Calculated properties

SbSe glass (atomic ratio Sb:Se = 11:89) / r²SCAN / εs: 9.379
CoF3 (P3_121, #152) / r2SCAN+U / magnetic moment: 0.00 Bohr magnetons per atom
SrAl2Se4 (Cccm, #66), mobile electrons / r2SCAN + SOC / thermoelectric power (TEP) at 300 K with doping of 1e+21 per cubic centimetre: -55 μV K⁻¹
Ca2Pd3O8 (R-3m), holes / HSE06 + SOC (remark: The holes are so heavy that they may hop rather than move in bands, which the calculation assumes) / (S²σ/τ)_max at T = 300 K: 14 ×10¹⁰ W/(m K² s) / (S²σ/τ)_max at T = 600 K: 15 ×10¹⁰ W/(m K² s) / (S²σ/τ)_max at T = 900 K: 18 ×10¹⁰ W/(m K² s)
Cs6YS4 (P63mc) / r2SCAN+rVV10 / magnetic moment: 0.00 Bohr magnetons per atom
SrLa2C (P-3m1) / r²SCAN / magnetic moment: 0.00 Bohr magnetons per atom
Fe4Pd5Pt (P4/mmm, #123) / r2SCAN + SOC / magnetocrystalline anisotropy constant: -0.51 MJ/m³ / magnetic anisotropy energy (MAE): -0.11 meV per magnetic atom
YAuSnTe3 (Cmcm, #63) / r2SCAN+rVV10 / EFG tensor eigenvalue Vzz for Au: 4.80 ×10²¹ V/m² / Au quadrupolar asymmetry parameter ηQ: 0.43 / magnitude of the Au quadrupole coupling constant: 63.5 MHz / max. NQR freq. (Au): 32.7 MHz
ordered Ga0.8Al0.2Sb (R3m, #160), Mn_Ga, under growth conditions most conducive to the defect, on the 3a site at (0, 0, 0.2) / r2SCAN+rVV10 with HSE06 band edges / formation energy in the 0 charge state with the Fermi level at the valence band maximum: 1.12 eV / formation energy in the -1 charge state with the Fermi level at the valence band maximum: 1.14 eV
alpha-quartz GeO2 (P3121), P on Ge's site next to Y on Ge's site / HSE06 (remark: the host may rearrange around P_Ge–Y_Ge(+2); Y_Ge can rearrange into a lower defect; the host may rearrange around Y_Ge(+2); a lower state of Y_Ge(+2) may be missing) / binding energy for Fermi level at the host's own trapped hole's level (energy cost of separating the pair): -0.20 eV
NaCl-type LaN, holes in the valence band / HSE06 + SOC / thermoelectric power (TEP) at 300 K with doping of 1e+18 per cubic centimetre: 555 μV K⁻¹ / thermoelectric power (TEP) at 300 K with doping of 1e+19 per cubic centimetre: 360 μV K⁻¹ / thermoelectric power (TEP) at 300 K with doping of 1e+20 per cubic centimetre: 188 μV K⁻¹ / thermoelectric power (TEP) at 300 K with doping of 1e+21 per cubic centimetre: 71 μV K⁻¹
Na2CrPuS4 (P2/m, #10) / r²SCAN / normalized first moment of the occupied S 3p projected density of states about EF: -3.46 eV
AgCuCdSnSe4 (I-4, #82), N_Se / HSE06 / acceptor ionization energy (0/−): 0.15 eV / (0/−) acceptor level below the conduction band: 0.46 eV
CaAu2Sn (P63/mmc) / r²SCAN / magnitude of the Au quadrupole coupling constant: 32.4 MHz / max. NQR freq. (Au): 16.2 MHz
Zr2PtCu (Amm2) / r²SCAN / ωp: 3.13 eV / √⟨v_F²⟩: 3.22 ×10⁵ m/s / ρλ: 17.6 ×10⁻¹⁶ Ω m² / minimum unscreened plasma frequency: 2.36 eV / maximum Drude plasma frequency: 4.00 eV / resistivity–mean free path product along the best axis: 11.3 ×10⁻¹⁶ Ω m²
TiVO4 (Pmn2_1, #31) / r2SCAN+U / RMS atomic displacement (O, a axis, 298 K): 0.084 Å / √⟨u_b²⟩ of O at 298 K: 0.082 Å / root-mean-square displacement of oxygen along the c axis at 298 K: 0.073 Å
TiTa3Nb (C2/m, #12) / r²SCAN / elastic constant C15: 1.3 GPa / elastic constant C25: -4.7 GPa
MnRh2Zn (Fm-3m) / r2SCAN + SOC / orbital magnetic moment of manganese with spins along [1 1 −1]: 0.024 μ_B / orbital magnetic moment of rhodium with spins along [1 1 −1]: -0.009 μ_B / orbital magnetic moment of manganese with spins along [1 −1 0]: 0.026 μ_B / orbital magnetic moment of rhodium with spins along [1 −1 0]: 0.005 μ_B
Y3Rh7Pt2 (R-3m) / r²SCAN / EFG tensor eigenvalue Vzz for Pt: -8.60 ×10²¹ V/m² / Pt quadrupolar asymmetry parameter ηQ: 0.00
HfTi5Mn4 (P4/mmm) / r²SCAN / Curie point temperature: 718 K / magnetic ordering temperature in the mean-field approximation: 983 K / θCW: 980 K / magnon bandwidth: 432 meV
amorphous Sc0.9Al0.1O1.5 on top of GaAs / r²SCAN (remark: a learned potential made the glass; this method failed its lab check) / insulator mass density ρ: 3.614 g/cm³ / high-frequency dielectric constant of the insulator: 4.056
Mg2Pd3Au (Cmmm, #65) / r²SCAN / EFG tensor eigenvalue Vzz for Au: 9.98 ×10²¹ V/m² / Au quadrupolar asymmetry parameter ηQ: 0.48
LiAgHg2Br6 (R-3, #148) / r2SCAN+rVV10 / EFG tensor eigenvalue Vzz for Ag: 0.00 ×10²¹ V/m² / EFG tensor eigenvalue Vzz for Hg: 49.7 ×10²¹ V/m² / Hg quadrupolar asymmetry parameter ηQ: 0.00 / magnitude of the Hg quadrupole coupling constant: 465 MHz / max. NQR freq. (Hg): 232 MHz
Y3CuSe6 (P2_1/m, #11) / r2SCAN shifted to the HSE06 gap / optical constant n at 589 nm: 2.95
Ba8AgZn2 (C2/m) / r²SCAN / EFG tensor eigenvalue Vzz for Ag: 2.72 ×10²¹ V/m² / Ag quadrupolar asymmetry parameter ηQ: 0.13 / EFG tensor eigenvalue Vzz for Zn: -3.94 ×10²¹ V/m² / Zn quadrupolar asymmetry parameter ηQ: 0.44 / magnitude of the Zn quadrupole coupling constant: 11.6 MHz / max. NQR freq. (Zn): 3.36 MHz
FeNi4Zn (C2/m, #12) / r2SCAN + SOC / magnetocrystalline anisotropy constant: 0.26 MJ/m³ / magnetic anisotropy energy (MAE): 0.022 meV per magnetic atom / anisotropy field Ba: 0.76 T
NaAuPaTe3 (P2_1/m, #11) / HSE06 / theoretical E_gap: 0.77 eV
BiCuW2O8 (P-1, #2), Cu_Bi, at the chemical potential limit most favorable to the defect / r2SCAN with HSE06 band edges (remark: further charges may be stable) / formation energy for EF in the middle of the band gap: -0.23 eV
Sc2Fe2Co15 (R-3m, #166) / r2SCAN + SOC / orbital moment per Sc atom (M ∥ c): -0.026 μ_B / orbital moment per Fe atom (M ∥ c): 0.065 μ_B / Sc orbital moment for magnetization along the a axis: -0.021 μ_B / Fe orbital moment for magnetization along the a axis: 0.060 μ_B
Zn4P6ON12 (I-43m, #217), F_O, at the chemical potentials of the host's decomposition phases / r2SCAN with HSE06 band edges / formation energy for EF in the middle of the band gap: 0.74 eV
La2Se5 (Cmcm, #63) / r2SCAN+rVV10 / VLT (10 nm film): 66 %
Co2MnGa (P4/mmm, #123) / r2SCAN + SOC / magnetocrystalline anisotropy constant: -0.076 MJ/m³ / magnetic anisotropy energy (MAE): -0.0073 meV per magnetic atom